| compound | system | method | remark | result |
|---|---|---|---|---|
| splitting of surface-bound SiBr$_{3}$N(CH$_{3}$)$_{2}$ into surface-bound SiBr$_{2}$N(CH$_{3}$)$_{2}$ and one bromine adatom on the silicon/titanium-terminated (131) face of C54 TiSi$_{2}$ (a-axis shortest, c-axis longest) | - | harmonic transition-state theory on rev-vdW-DF2 | this method missed its lab check on barriers; a bond is so stretched that an adsorbate may be little more than its pieces; no saddle was found on the path | log10 of the reverse rate constant in s⁻¹ at 300 °C, per site at unit coverages -10.1 |
| regular Ge-Ge bond near the GeO$_{2}$/Ge(001) interface with an H atom added | at a depth of 1.1 Å in the Ge from interface 1 | HSE | one site in one model; the passivant doesn't stay bonded at the defect; not checked against measurements | energy required to remove H as a free atom with E$_{F}$ at the top of the Ge valence band 2.44 eV |